1. Ge (space group Fd-3m), Si on Ge's site at the 30° Shockley partial, Burgers vector 1/6⟨112⟩, line along ⟨110⟩, glide plane (111), core structure: glide set, with its core atoms paired along the line, one defect per 16.1 Å of line: r2SCAN shortest interatomic distance to Si at the core in charge state 0 2.37 angstrom, net atomic charge of Si at the dislocation core from Löwdin population analysis, charge state 0 0.14 e, separation between the most favourable binding site and the centre of the dislocation core in charge state 0 4.3 angstrom, excess Voronoi volume of its most stable site in the clean dislocation core, for charge state 0 -4.8 %
2. AlN (space group #186), Si_Al at an a-type edge threading dislocation, Burgers vector 1/3⟨11-20⟩, line along [0001], glide plane (1-100), core structure: 4 ring, one defect per 10.0 Å of line: r2SCAN nearest-neighbour distance of Si in the bulk, charge state +1 1.77 angstrom, net charge on the silicon atom from Löwdin population analysis, for the bulk defect with total charge +1 1.47 e